MoP [P-6m2], Ir migration by the vacancy mechanism, on P's site, paired with a vacancy of P by r2SCAN meta-GGA → net Bader charge of the Ir atom in the transition state -0.89 e, μ(Ir) at the transition state 0 μ_B, defect relaxation volume in the saddle-point configuration 3.4 Å³, nearest iridium-molybdenum distance at the transition state 2.51 Å, nearest iridium-phosphorus distance at the transition state 3.16 Å